Task: estimate the hybrid DFT (HSE06) result for melilite-type Ba₂MgGe₂O₇.
Answer: computed widest gap near the Fermi level 5.532 eV and computed gap between filled and empty levels 5.532 eV

Q: What does DFT (r2SCAN) give for a 2D sheet of 1T-TiSSe (2 layers thick)?
A: The density of states within about 0.2 eV of the Fermi level is 0.202 states/eV per atom.

Task: estimate the DFT (r2SCAN) result for a neutral N-on-As antisite in LaZnAsN (space group P63mc) (32-atom cell).
Answer: mean outward shift of the defect site's first shell of neighbours -0.548 Å and largest shift of a host atom 0.557 Å

Q: What does DFT (PBEsol) give for substitutional nickel on the cobalt site in Sc₂RuCo (space group P4/mmm, no. 123) (1 out of 8)?
A: The substitution energy is -0.49 eV.

Q: What does hybrid DFT (HSE06) give for substitutional indium on the antimony site in Hf₃Ti₇Ga₃Sb₃ (space group P6̄2m, no. 189) (1 out of 6)?
A: The density of states within about 0.4 eV of the Fermi level is 0.446 states/eV per atom.

Task: estimate the DFT (PBEsol) result for the Ba₂IrO₃ (010) surface (space group Immm, no. 71) (6.0 Å thick film).
Answer: density of states within about 0.2 eV of the Fermi level 0.633 states/eV per atom

Q: What does hybrid DFT (HSE06) give for substitutional gallium on the aluminum site in Ag₅Al₂ (space group P1̄, no. 2) (1 out of 8)?
A: The density of states within about 0.4 eV of the Fermi level is 0.242 states/eV per atom.

Q: What does DFT (PBEsol) give for Pd₃Al (space group Pm3̄m, no. 221)?
A: The density of states within about 0.4 eV of the Fermi level is 0.723 states/eV per atom, the shear modulus (Hill average) is 61.06 GPa, the Young's modulus (Hill average) is 165.6 GPa, the elastic constant C11 is 233.9 GPa, the elastic constant C12 is 170.0 GPa and the elastic constant C44 is 94.13 GPa.

Task: estimate the r2SCAN+D3(BJ) result for the (010) surface of InAl2NAs2 (space group Cm) (3.7 Å film).
Answer: surface energy 0.65 J/m²

Q: What does EAM (force field) give for the TaW₂Mo (110) surface (space group F4̄3m, no. 216) (6.7 Å thick film)?
A: The surface energy is 2.34 J/m².

Task: estimate the BLYP result for the Ni₂AgCuIn₂ (112̄0) surface (space group P3m1, no. 156) (8.7 Å thick film).
Answer: density of states within about 0.2 eV of the Fermi level 0.576 states/eV per atom

Task: estimate the DFT (PBEsol) result for substitutional cobalt on the platinum site in PtAgCu₂ (space group R3̄m, no. 166) (12.5% Co substitution).
Answer: density of states within about 0.4 eV of the Fermi level 0.472 states/eV per atom, spin polarisation near the Fermi level -16.00 % and largest spin moment on one atom 1.574 μB

Task: estimate the HISS result for the FrK₂NbO₄ (100) surface (space group I4̄2m, no. 121) (16.2 Å thick film).
Answer: ionization energy 6.88 eV

Q: What does r2SCAN+rVV10 give for the Co₂ZnAl₃ (110) surface (space group P4/mmm, no. 123) (8.1 Å thick film)?
A: The work function is 4.65 eV.

Q: What does vdW-DF-cx give for a film, in (100) orientation, of HfNbAg (~8 Å thick, outermost Ag replaced by Li)?
A: The work function is 2.81 eV.

Task: estimate the DFT (r2SCAN) result for ZrRuIrAl (space group F4̄3m, no. 216).
Answer: volume 15.5 Å³ per atom

Q: What does DFT (r2SCAN) give for neutral interstitial carbon in VPd₆Sb (space group P4/mmm, no. 123) (relative to the pure elements, supercell of 32 atoms)?
A: The formation energy is 2.25 eV.

Q: What does v2-sregTM give for substitutional cadmium on the gold site in NbAu₂ (space group P6/mmm, no. 191) (1 out of 18)?
A: The density of states within about 0.4 eV of the Fermi level is 0.461 states/eV per atom.

Task: estimate the DFT (r2SCAN) result for substitutional indium on the germanium site (site 5 of 5) in SnGe₅ (space group P2₁, no. 4) (1 out of 20).
Answer: lattice constant a 6.115 Å, lattice constant b 6.102 Å, lattice constant c 7.364 Å, mean distance from the doped site to its 4 nearest neighbours 2.721 Å and change in volume per atom 1.843 %

Task: estimate the DFT (r2SCAN) result for the Sc₂AsTe (101̄0) surface (space group R3̄m, no. 166) (11.3 Å thick film).
Answer: mean distance to the nearest neighbour 2.682 Å, distance between the film's outermost nuclei 10.71 Å and shortest distance between two atoms 2.532 Å

Task: estimate the DFT (r2SCAN) result for the Ca₂MgIn₆ (112̄0) surface (space group P3̄m1, no. 164) (9.6 Å thick film).
Answer: mean distance to the nearest neighbour 3.016 Å, distance between the film's outermost nuclei 9.326 Å and shortest distance between two atoms 2.863 Å

Q: What does DFT (PBEsol) give for substitutional bismuth on the antimony site in BaLaSb (space group I4/mmm, no. 139) (1 out of 10)?
A: The substitution energy is 0.34 eV.

Task: estimate the DFT (r2SCAN) result for Rh₄Co₅ (space group I4/mmm, no. 139).
Answer: lattice constant a 7.920 Å, lattice constant c 3.600 Å, density 10.39 g/cm³, mean distance to the nearest neighbour 2.566 Å and mean distance from Rh to its 12 nearest neighbours 2.618 Å

Q: What does PET-OMat-S (machine-learned potential) give for the (100) surface of B19 MoRh (space group Pmma) (8.8 Å film)?
A: The surface energy is 2.20 J/m².

Q: What does hybrid DFT (HSE06) give for Cd3Hg2SeS4 (space group Imm2)?
A: The computed band gap is 1.22 eV.

Task: estimate the hybrid DFT (HSE06) result for the L12 Ni₃Ge (311) surface (space group Pm3̄m, no. 221) (6.4 Å thick film).
Answer: computed band gap 0.00 eV

Task: estimate the hybrid DFT (HSE06) result for the TiW₂NbO₈ (010) surface (space group Cmm2, no. 35) (10.3 Å thick film).
Answer: density of states within about 0.2 eV of the Fermi level 0.304 states/eV per atom

Task: estimate the vdW-DF3-opt1 result for the V₃Ru (001) surface (space group Cmcm, no. 63) (10.4 Å thick film).
Answer: computed band gap 0.00 eV

Task: estimate the DFT (r2SCAN) result for the ZrTiPd (100) surface (space group P4/nmm, no. 129) (7.9 Å thick film).
Answer: work function 3.62 eV

Task: estimate the DFT (PBEsol) result for substitutional tin on the silicon site in SrTiSi₂O₇ (space group Cmcm, no. 63) (1 out of 8) (remark: doubtful: the cell isn't fully relaxed).
Answer: computed widest gap near the Fermi level 3.042 eV and computed gap between filled and empty levels 3.042 eV

Task: estimate the hybrid DFT (HSE06) result for CoPTe (space group Pbca).
Answer: shear modulus (Hill average) 104.8 GPa, Young's modulus (Hill average) 243.7 GPa, Poisson's ratio (Hill average) 0.163, longitudinal speed of sound in a polycrystal 6.001 km/s, transverse speed of sound in a polycrystal 3.808 km/s and elastic Debye temperature 488.1 K

Q: What does DFT (PBEsol) give for the Pt₄Ag (001) surface (space group C2/m, no. 12) (6.0 Å thick film)?
A: The surface energy is 2.17 J/m².